AgIn3As2Te2 (P-4m2) by r2SCAN+rVV10 → share of the equilibrium shape on {001} 32 %
YPd5Al2 (I4/mmm, No. 139), face: (0 0 1) by DFT (r2SCAN) → share of the equilibrium shape on {001} 7 %